| crystal | space group | system | theory | electronic dielectric constant supplied to AMSET |
|---|---|---|---|---|
| orthorhombic ZnMg2S3 | Cmc2_1, #36 | temperature: 600, bands: hse06, carriers: electrons, doping: 19 | perturbation theory (r²SCAN) | 4.2 |
| Bi2TeS2 | R-3m | - | perturbation theory (r²SCAN) | 15.5 |
| triclinic ordered GeSe0.75S0.25 | P-1, #2 | - | perturbation theory (r²SCAN) | 12.3 |
| chalcopyrite SnZnP2 | - | temperature: 900, bands: hse06, carriers: electrons, doping: 19 | perturbation theory (r²SCAN) | 10.5 |
| triclinic Tl2GeS3 | P-1, #2 | - | perturbation theory (r²SCAN) | 6.9 |
| orthorhombic Ga2Ru | Fddd, #70 | - | perturbation theory (r²SCAN) | 24.6 |
| triclinic ordered CuIn0.5Al0.5Se1.5S0.5 | P1, #1 | - | perturbation theory (r²SCAN) | 8.1 |
| orthorhombic ZnCd2Se3 | Imm2, #44 | - | perturbation theory (r²SCAN) | 6.5 |
| cubic ordered CdTe0.75Se0.25 | P-43m, #215 | - | perturbation theory (r²SCAN) | 7.3 |
| orthorhombic Sr3GeBr2 | Immm, #71 | - | perturbation theory (r²SCAN) | 8.3 |
| monoclinic ZnLiKO2 | C2/m, #12 | - | perturbation theory (r²SCAN) | 3.2 |
| Ca5Bi6O8Cl12 | Immm | - | perturbation theory (r²SCAN) | 3.9 |